First-principles data

crystal & space group & theory & result \\
\hline
La4Rh7As6 & Im-3m, cubic & r2SCAN & absorption of a small sphere in water (400 to 700 nm) 16 μm²/μm³; absorption of a small sphere in water (700 to 1350 nm) 5.8 μm²/μm³ \\
RbSb2Se4 & P-1, triclinic & r²SCAN+rVV10 & hole mass (at 16° from [110]) 0.64 m_e; hole mass (at 8° from [1−10]) 0.92 m_e; hole mass (at 6° from c) 2.0 m_e \\